1. exchange reaction CrO2Cl2(g) + SiH2Cl2(g) → CrH(O)2Cl(g) + SiHCl3(g): PBE0-D3(BJ)//ωB97X-D3(BJ) (remark: not checked against measurements) activation enthalpy at 298 K (from separated reactants, singlet path) 89.9 kJ/mol
2. free-OH-terminated a-SiO2, reconstructed, then dosed with HCl at 0.7 nm⁻², recoil ejection of Cl from the surface, 1.45 nm² slab at 0 K, Cl launched at 6.906 eV along the outward normal from 0.33 Å below the top atom, 1 bond to substrate Si, single run: r²SCAN molecular dynamics (remark: a learned potential made the glass) magnetic moment within the Cl's atomic spheres (at 8.74 fs) 0.00 μB, magnetic moment within the Cl's atomic spheres (at 17.74 fs) 0.00 μB, magnetic moment within the Cl's atomic spheres (at 29.74 fs) 0.00 μB, magnetic moment within the Cl's atomic spheres (at 41.74 fs) 0.00 μB, magnetic moment within the Cl's atomic spheres (at 59.74 fs) 0.42 μB, magnetic moment within the Cl's atomic spheres (at 80.74 fs) 0.45 μB
3. amorphous InZnO_x (In/Zn = 1/1), Zn atom (bonded to 5 O at 1.96 to 2.15 Å), pristine structure from quench run 5: LAK on r²SCAN geometries (remark: such values missed their lab check; a learned potential made the glass) quadrupole coupling C_Q of ⁶⁷Zn 14.7 MHz
4. wurtzite-structure Zn0.67Mg0.33O with 4.17% cation-site occupancy by hafnium and 4.17% charge-compensating metal-site vacancies, zero external stress, single Zn28Mg16Hf2O48 SQS cell, concerted ferroelectric switching via layered hexagonal geometry: DFT (r2SCAN) (remark: not checked against measurements) switching barrier 22.4 meV per formula unit, energy of the reversed state relative to the start, with the dopants left in place -2.6 meV per formula unit, spontaneous polarization (half the charge switched along c) 65.9 μC/cm²